Computed values

| formula | space group | system | functional | remark | E$_{vac}$ − E$_{F}$ [eV] | observed |
|---|---|---|---|---|---|---|
| (11-20) YCuSi surface | P6$_{3}$/mmc, #194 | 8.2 Å thick film | HSE06 hybrid DFT | - | 3.6 | - |
| (001) Ta$_{5}$NbMo$_{6}$ surface | Immm, #71 | 20.3 Å thick film | HSE12s | - | 4.7 | - |
| (110) Mo$_{2}$RuCu surface | P4mm, #99 | 6.7 Å thick film | HSE06 hybrid DFT | - | 5.0 | - |
| (100) LaPdAuGe$_{2}$ surface | P4/nmm, #129 | 8.8 Å thick film | DFT (PBEsol) | - | 4.1 | - |
| Mg5Hf3 | P4/mmm | (110) surface, 6.6 Å film | HSEsol | - | 3.6 | - |
| (10-11) YGa$_{3}$ surface | R-3m, #166 | 10.4 Å thick film | r2SCAN meta-GGA | - | 3.6 | - |
| (100) CaCu$_{9}$Cd$_{2}$ surface | P4/mbm, #127 | 12.4 Å thick film | r2SCAN meta-GGA | - | 4.4 | - |
| (101) Mg$_{2}$Au$_{2}$Ag surface | P4/mbm, #127 | 11.9 Å thick film | HSE06 hybrid DFT | - | 3.7 | - |
| (10-10) La$_{2}$Ir surface | P-3m1, #164 | 7.3 Å thick film | rev-vdW-DF2 | - | 2.9 | - |
| (001) Nb$_{5}$Ru$_{6}$Pd surface | Immm, #71 | 19.1 Å thick film | r²SCAN+SOC | - | 4.6 | - |
| (010) Ni$_{3}$CuSn$_{3}$ surface | Cm, #8 | 6.1 Å thick film | r2SCAN meta-GGA | - | 4.5 | - |
| (101) MnCo$_{3}$Al$_{2}$ surface | P4/mmm, #123 | 5.4 Å thick film | r2SCAN meta-GGA | doubtful | 4.1 | - |
| WRu3Si2 | P4/mmm | (110) surface, 8.1 Å film | r2SCAN meta-GGA | - | 4.8 | - |
| SrAu2Ga2Sn | - | (11-20) film, about 9 Å thick, with Ag for the outermost Au | r2SCAN meta-GGA | - | 3.7 | - |
| (311) Mn$_{3}$Ge surface | Pm-3m, #221 | 6.5 Å thick film | optPBE-vdW | doubtful | 4.4 | - |
| (111) MnIr$_{3}$ surface | Pm-3m, #221 | 8.7 Å thick film | HSE06 hybrid DFT | - | 5.1 | - |
| (001) vanadium surface | Fd-3m, #227 | 8.0 Å thick film | r2SCAN meta-GGA | - | 3.6 | V (Im-3m): work function = 4.3 eV (bulk) |
| (110) Rh$_{3}$Co$_{7}$ surface | Amm2, #38 | 3.9 Å thick film | r2SCAN meta-GGA | - | 4.5 | - |
| zirconium trisulfide | - | Cl$_{\mathrm{S}}$ defect (3-fold site) in a sheet, dopant: Cl, 4.17% | vdW-DF2 | doubtful | 6.0 | - |
| (100) CrPd$_{8}$ surface | I4/mmm, #139 | 8.2 Å thick film | HSE06 hybrid DFT | not the ground state; doubtful | 4.5 | - |
| (100) Cu$_{8}$Se surface | I4/mmm, #139 | 15.6 Å thick film | DFT-LDA | doubtful: the cells may differ in a second way, such as a distortion that only some of them made, so their differences needn't come from the stated change | 5.1 | - |
| SnTiNb$_{2}$S$_{8}$ | Cm, #8 | sheet, 1-layer slab | HSE12 | - | 6.0 | - |
| (110) Pd$_{4}$AuZn$_{5}$ surface | P4/mmm, #123 | 4.1 Å thick film | r²SCAN+rVV10+SOC | - | 4.7 | - |
| (100) CoNiGe surface | Pmc2$_{1}$, #26 | 9.4 Å thick film | r2SCAN meta-GGA | - | 4.7 | - |
| Zr2NiZn3 | - | (10-10) film, about 9 Å thick (on the ordered crystal's own axes), with Ag for the outermost Zn | BEEF-vdW | doubtful | 4.0 | - |
| (11-20) La$_{2}$AsTe surface | R-3m, #166 | 11.0 Å thick film | optB88-vdW | - | 3.0 | - |
| HfTiV$_{2}$Se$_{8}$ | - | Va$_{\mathrm{Se}}^{×}$ defect (next to 2 Hf and 1 V) in a sheet, calculated in a cell of 36 atoms | DFT (PBEsol) | doubtful | 5.1 | - |
| Sr2TeH2 | I4/mmm | (100) surface, 10.3 Å film | DFT (PBEsol) | doubtful | 3.0 | - |
| platinum digermanide | - | (110) film, ~11 Å thick, outermost Pt replaced by Ir | rMS-RPBEl | - | 4.6 | - |
| LaPd$_{4}$In$_{2}$ | - | (101) film, ~9 Å thick, indexed on the ordered crystal's axes, outermost In replaced by Cd | N12 | - | 4.0 | - |
| cerium dicarbide | - | (110) film, ~10 Å thick, outermost Ce replaced by Ca | HSE06 hybrid DFT | doubtful | 2.9 | - |
| (100) SrAg$_{4}$ surface | I4/mmm, #139 | 8.6 Å thick film | DFT (PBEsol) | - | 3.4 | - |